DFT results

formula; symmetry; system; theory; workfunction [eV]
SnTiSe₄; #12; 2D sheet, 2 layers thick; PBE+D3(BJ); 5.75